diffusion of the interstitial H along the coincidence interface of Si-terminated CoSi2(111) with Ru(0001), 7:13 lattice match, 5.2° rotation, strains of 2% and 2% in Ru | DFT-PBEsol (remark: the same calculation in r2SCAN missed its lab check; an idealized interface) | ΔE_seg (reference: same defect in bulk CoSi2, negative = segregation favored) -0.75 eV